{"formula": "uncovered (110) face of tungsten", "case": "O atom (bonded to 3 W of the surface; one of 3 alike) of reacted O3 (split into 3 × O (on W)), at a coverage of 0.88/nm²", "xc": "r2SCAN ΔSCF on r2SCAN+rVV10 geometries", "remark": "not checked against measurements; other products may be lower", "O 1s BE shift vs. O bound to O in O3(g), with the adsorbate-free surface's work function added [eV]": -6.34, "initial-state contribution to the O 1s core-level shift relative to O bonded to O in gas-phase O3 (work function of the adsorbate-free surface added) [eV]": -1.77, "core-hole screening component of the O 1s XPS shift relative to O-bonded O in gaseous O3 after adding the work function of the surface without the adsorbate [eV]": -4.57}
{"formula": "gas-phase reaction CH3C(CH2)NCH2 → CH2CCH2 + CH2NH", "xc": "rev-vdW-DF2//PBE0-D3(BJ)", "remark": "not checked against measurements", "enthalpy of reaction at 298 K [kJ mol⁻¹]": 142.2}
{"formula": "gaseous AlFI", "case": "name: fluoroiodoaluminium", "xc": "CCSD(T)//ωB97X-D3(BJ)", "ionization energy (adiabatic) [eV]": 7.73}
{"formula": "amorphous SiO2 of ordinary density, built by bond switching", "case": "one H2 molecule, at one cell's bottleneck, centred 2.37 Å from the nearest atom of the undisturbed glass, closest contact H to O 2.23 Å", "xc": "r2SCAN+rVV10", "remark": "this method missed its lab check on average over such films; the glass is a bond-switching model; what the saddle joins is unconfirmed", "permeation activation energy EP (maximum along the most favorable pathway through the glass, measured from the free gas) [eV]": 0.13, "activation energy for diffusion, from the most stable site to the top of the easiest path through the glass [eV]": 0.26, "ΔZPE (permeation barrier) [eV]": 0.11}